Computed values

According to r2SCAN+rVV10 with HSE06 band edges, a N dopant on a Te site in SiAsTe₃ [R3̄] (in the growth regime where the defect forms most readily) has a ΔE_f(q = 0) with the Fermi energy at the VBM of 3.42 eV and a ΔE_f(q = -1) with the Fermi energy at the VBM of 3.43 eV.
According to r2SCAN, a (101)-oriented GdRu₂Ge₂ surface [I4/mmm] (terminated by a half-occupied layer of Gd over Ru) has a surface energy σ of 2.03 J/m2.
According to HSE06, MnSeS [C2/m] has a theoretical E_g (monolayer) of 0.09 eV.
At the r2SCAN level, the (11-1) surface of BaGe2F6 [C2/c] (ending in F over Ge (out of GeF), F (out of GeF), F and Ge, from the bulk band edges) shows a valence band maximum below the vacuum level of 7.08 eV.
At the HSE06 level, interstitial C diffusion in InGaAs₂ [P4̄m2] (ordered zinc-blende, 2+ charge state) shows a migration barrier within the (0 0 1) plane of 1.05 eV.
According to r2SCAN with HSE06 band edges, interstitial Bi in Bi3Ga5O12 [Ia-3d] (remark: further charges may be stable) has a (3+/1+) level relative to the valence band maximum of 2.60 eV, a (3+/1+) level's depth below the conduction band minimum of 1.81 eV, a (1+/1-) level relative to the valence band maximum of 3.25 eV and a (1+/1-) level's depth below the conduction band minimum of 1.16 eV.
According to HSE06, the (001) surface of CrThS3 [Pnma] (ending in S over 2 Cr, from the bulk band edges) has a valence band maximum below the vacuum level of 4.71 eV.
According to HSE06, a (001)-oriented C₁₂H₈Cl₂N₄Ni surface [P2₁/c] (terminated by N over C, from the bulk band edges) has a valence band maximum below the vacuum level of 7.78 eV.
At the r2SCAN+rVV10 with HSE06 band edges level, a Cu dopant on a Mg site in α-Mg₃Bi₂ (2d site at (1/3, 2/3, 0.37)) shows an acceptor ionization energy (0/1-) of 0.00 eV and a (0/1-) level's depth below the conduction band minimum of 0.24 eV.
At the r2SCAN level, a (100)-oriented BaAg₃Al₂ surface [Cmcm] (terminated by BaAg over AgAl and, on the other side, terminated by AgAl over AgAl) shows an avg. surface energy γ_s of 0.89 J/m2 and a mean direction-averaged surface stress (tensile positive) of 0.4 N/m.
At the r2SCAN level, a (213̄0)-oriented beta-CuSCN surface [P6₃mc] (terminated by CuSCN over CuSCN) shows a Δz of surface Cu (positive away from the slab center) of -1.03 Å, a Δz of surface C (positive away from the slab center) of -0.01 Å, a Δz of surface N (positive away from the slab center) of -0.19 Å and a Δz of surface S (positive away from the slab center) of 0.27 Å.
According to r2SCAN with HSE06 band edges, a Ce dopant on a Cd site in CdGa₄As₄S [R3m] (in the growth regime where the defect forms most readily) (remark: further charges may be stable) has a ΔE_f(q = +2) with the Fermi energy at the VBM of 1.94 eV and a ΔE_f(q = +1) with the Fermi energy at the VBM of 1.37 eV.
According to r2SCAN+rVV10, the (0001) surface of SnGeTe2 [R-3m] (ending in half a plane of Sn over Te) has a Δz of surface Sn (positive away from the slab center) of -0.30 Å.
At the r2SCAN with HSE06 band edges level, a Mo vacancy defect in Bi₁₀Mo₃O₂₄ [C2] (crystallographic site 4c, frac. coords. [0.13, 0.96, 0.93]) (remark: further charges may be stable; From another starting structure this defect rearranged the whole cell, so a lower form exists, its energies are upper limits, and its levels may be wrong) shows a (3-/6-) level relative to the valence band maximum of 2.09 eV and a (3-/6-) level's depth below the conduction band minimum of 1.72 eV.
According to r2SCAN+rVV10 with HSE06 band edges, Bi on the S site in KBiS₂ [R3̄m] (in the growth regime where the defect forms most readily) (remark: further charges may be stable) has a defect formation energy E^f for a mid-gap Fermi level of 1.98 eV.
At the r2SCAN level, a neutral Si vacancy in Y2SiO4(CO3) [P-1] (Si-rich) shows an energy of formation of 12.87 eV.